Relaxed structures from a DFT study of Bi at the Σ5 (310)[001] symmetric tilt grain boundary in bcc Mo

They can include metastable forms and reference structures, such as a clean host or a free molecule. Learned potentials proposed many of the starting structures, and made any amorphous part.

A slab (BiMo129), relaxed in r2SCAN with the first 15 atoms held:
130
Lattice="7.8769 4.9818 0 -7.8769 4.9818 0 0 0 37.72" pbc="T T F"
Mo -1.161 1.522 17.173
Mo 1.989 1.522 17.173
Mo -2.737 6.504 17.173
Mo 0.414 6.504 17.173
Mo 3.565 6.504 17.173
Mo -4.721 4.457 18.357
Mo -1.57 4.457 18.357
Mo 1.581 4.457 18.357
Mo 4.732 4.457 18.357
Mo 0.005 9.439 18.357
Mo -1.973 1.498 19.564
Mo 1.178 1.498 19.564
Mo -3.548 6.48 19.564
Mo -0.397 6.48 19.564
Mo 2.754 6.48 19.564
Bi -1.244 5.552 5.058
Mo -2.816 3.45 6.486
Mo 3.434 3.397 6.496
Mo 0.325 3.45 6.485
Mo -1.245 8.432 6.463
Mo 1.955 8.376 6.497
Mo -1.246 1.54 7.274
Mo 1.907 1.543 7.307
Mo 3.475 6.525 7.305
Mo -2.869 6.555 7.268
Mo 0.375 6.558 7.268
Mo -1.248 4.493 8.237
Mo 5.056 4.498 8.233
Mo 0.323 9.479 8.234
Mo -4.407 4.5 8.264
Mo 1.91 4.499 8.262
Mo -2.819 2.491 9.281
Mo 0.328 2.492 9.282
Mo 3.466 2.499 9.314
Mo -1.247 7.487 9.279
Mo 1.918 7.482 9.316
Mo 6.63 5.488 10.248
Mo -5.98 5.49 10.271
Mo -2.822 5.5 10.252
Mo 0.329 5.5 10.252
Mo 3.486 5.49 10.27
Mo -4.393 3.51 11.27
Mo -1.246 3.509 11.257
Mo 1.902 3.51 11.27
Mo 5.056 3.508 11.268
Mo 0.33 8.49 11.268
Mo 0.323 1.516 12.264
Mo -4.401 6.496 12.271
Mo -1.251 6.498 12.261
Mo 1.897 6.496 12.272
Mo 5.05 6.498 12.264
Mo -5.978 4.505 13.26
Mo -2.825 4.505 13.257
Mo 0.32 4.505 13.257
Mo 3.472 4.505 13.26
Mo 6.624 4.507 13.254
Mo -1.251 2.52 14.248
Mo 1.899 2.519 14.249
Mo -2.824 7.501 14.249
Mo 0.324 7.501 14.249
Mo 3.477 7.501 14.249
Mo 0.329 0.51 15.248
Mo -4.396 5.492 15.249
Mo -1.245 5.493 15.246
Mo 1.905 5.492 15.249
Mo 5.057 5.493 15.248
Mo -2.839 3.52 16.25
Mo 0.312 3.52 16.249
Mo 3.463 3.52 16.247
Mo -1.264 8.502 16.248
Mo 1.886 8.502 16.249
Mo -3.457 3.493 20.469
Mo -0.306 3.493 20.469
Mo 2.845 3.493 20.468
Mo -1.883 8.475 20.466
Mo 1.267 8.476 20.47
Mo -0.321 0.481 21.474
Mo -5.046 5.463 21.475
Mo -1.898 5.463 21.473
Mo 1.252 5.462 21.476
Mo 4.403 5.463 21.475
Mo -1.893 2.495 22.487
Mo 1.256 2.493 22.48
Mo -3.468 7.475 22.486
Mo -0.317 7.474 22.485
Mo 2.834 7.474 22.48
Mo -6.619 4.479 23.462
Mo -3.468 4.476 23.465
Mo -0.313 4.475 23.465
Mo 2.838 4.479 23.462
Mo 5.987 4.474 23.462
Mo -0.316 1.481 24.454
Mo -5.042 6.472 24.465
Mo -1.892 6.468 24.457
Mo 1.258 6.472 24.465
Mo 4.409 6.464 24.455
Mo -5.048 3.483 25.453
Mo -1.9 3.483 25.481
Mo 1.247 3.484 25.454
Mo 4.404 3.484 25.465
Mo -0.328 8.465 25.464
Mo -6.624 5.472 26.459
Mo -3.469 5.467 26.451
Mo -0.334 5.467 26.452
Mo 2.823 5.471 26.459
Mo 5.976 5.471 26.457
Mo -3.471 2.479 27.428
Mo -0.322 2.479 27.427
Mo 2.837 2.465 27.463
Mo -1.897 7.444 27.469
Mo 1.247 7.447 27.462
Mo -5.035 4.447 28.426
Mo 1.241 4.447 28.426
Mo 4.409 4.475 28.428
Mo -0.326 9.457 28.427
Mo -1.897 4.478 28.5
Mo -1.899 1.492 29.494
Mo 1.262 1.497 29.487
Mo -3.483 6.471 29.453
Mo -0.312 6.472 29.453
Mo 2.816 6.479 29.486
Mo -3.562 3.515 30.337
Mo -0.244 3.515 30.336
Mo 2.858 3.547 30.415
Mo -1.902 8.513 30.432
Mo 1.215 8.529 30.416
Mo -0.366 0.366 31.243
Mo 4.444 5.349 31.243
Mo -5.076 5.447 31.203
Mo 1.276 5.447 31.202

A slab (Mo130), relaxed in r2SCAN with the first 15 atoms held:
130
Lattice="7.8769 4.9818 0 -7.8769 4.9818 0 0 0 37.72" pbc="T T F"
Mo -1.161 1.522 17.173
Mo 1.989 1.522 17.173
Mo -2.737 6.504 17.173
Mo 0.414 6.504 17.173
Mo 3.565 6.504 17.173
Mo -4.721 4.457 18.357
Mo -1.57 4.457 18.357
Mo 1.581 4.457 18.357
Mo 4.732 4.457 18.357
Mo 0.005 9.439 18.357
Mo -1.973 1.498 19.564
Mo 1.178 1.498 19.564
Mo -3.548 6.48 19.564
Mo -0.397 6.48 19.564
Mo 2.754 6.48 19.564
Mo -1.254 5.39 5.538
Mo -2.776 3.549 6.428
Mo 0.275 3.551 6.429
Mo 3.45 3.375 6.47
Mo 1.927 8.359 6.473
Mo -1.247 8.57 6.476
Mo -2.81 6.493 7.241
Mo 0.307 6.491 7.239
Mo -1.251 1.565 7.269
Mo 1.925 1.573 7.31
Mo 3.446 6.556 7.31
Mo 1.914 4.515 8.249
Mo 5.046 4.493 8.233
Mo 0.326 9.475 8.234
Mo -4.418 4.513 8.25
Mo -1.253 4.487 8.326
Mo -2.835 2.491 9.27
Mo 0.334 2.491 9.269
Mo 3.472 2.498 9.304
Mo -1.251 7.493 9.27
Mo 1.904 7.479 9.305
Mo 6.627 5.494 10.245
Mo -5.984 5.484 10.273
Mo -2.836 5.496 10.262
Mo 0.337 5.497 10.263
Mo 3.484 5.483 10.273
Mo -4.404 3.506 11.258
Mo -1.248 3.501 11.28
Mo 1.907 3.506 11.258
Mo 5.053 3.507 11.268
Mo 0.326 8.489 11.267
Mo 0.322 1.515 12.262
Mo -4.406 6.49 12.271
Mo -1.255 6.499 12.261
Mo 1.897 6.491 12.271
Mo 5.047 6.498 12.263
Mo 6.622 4.508 13.247
Mo -5.98 4.5 13.262
Mo -2.829 4.505 13.261
Mo 0.319 4.504 13.261
Mo 3.47 4.5 13.261
Mo 1.899 2.519 14.243
Mo 3.472 7.5 14.243
Mo -1.252 2.515 14.251
Mo -2.826 7.5 14.25
Mo 0.322 7.499 14.25
Mo 0.328 0.508 15.248
Mo -1.246 5.492 15.245
Mo 5.055 5.491 15.249
Mo -4.397 5.492 15.251
Mo 1.905 5.491 15.252
Mo 3.462 3.518 16.25
Mo -1.264 8.503 16.242
Mo -2.84 3.519 16.252
Mo 0.311 3.518 16.251
Mo 1.887 8.5 16.252
Mo -3.455 3.493 20.469
Mo -0.304 3.493 20.469
Mo 2.847 3.494 20.468
Mo -1.881 8.475 20.466
Mo 1.268 8.476 20.468
Mo -0.318 0.481 21.475
Mo -5.043 5.464 21.476
Mo -1.895 5.463 21.474
Mo 1.255 5.463 21.477
Mo 4.406 5.463 21.475
Mo -1.888 2.495 22.488
Mo 1.261 2.493 22.481
Mo -3.464 7.475 22.487
Mo -0.312 7.475 22.486
Mo 2.839 7.475 22.48
Mo -6.613 4.48 23.463
Mo -3.463 4.476 23.466
Mo -0.307 4.476 23.465
Mo 2.844 4.48 23.463
Mo 5.993 4.475 23.462
Mo -0.309 1.482 24.454
Mo -5.035 6.473 24.465
Mo -1.885 6.469 24.458
Mo 1.265 6.473 24.465
Mo 4.417 6.464 24.455
Mo -5.04 3.484 25.453
Mo -1.892 3.484 25.482
Mo 1.255 3.485 25.454
Mo 4.412 3.484 25.465
Mo -0.319 8.466 25.464
Mo -6.615 5.473 26.459
Mo -3.459 5.468 26.452
Mo -0.324 5.468 26.452
Mo 2.833 5.472 26.46
Mo 5.985 5.472 26.458
Mo -3.461 2.479 27.429
Mo -0.312 2.479 27.428
Mo 2.847 2.466 27.464
Mo -1.887 7.444 27.47
Mo 1.257 7.448 27.463
Mo -5.024 4.447 28.427
Mo 1.252 4.448 28.427
Mo 4.42 4.475 28.429
Mo -0.314 9.457 28.429
Mo -1.886 4.479 28.501
Mo -1.887 1.493 29.496
Mo 1.274 1.498 29.488
Mo -3.472 6.472 29.454
Mo -0.3 6.472 29.454
Mo 2.828 6.479 29.486
Mo -3.549 3.516 30.337
Mo -0.233 3.516 30.337
Mo 2.87 3.547 30.415
Mo -1.89 8.514 30.434
Mo 1.227 8.528 30.416
Mo -0.354 0.366 31.244
Mo 4.456 5.349 31.245
Mo -5.064 5.447 31.204
Mo 1.288 5.448 31.204
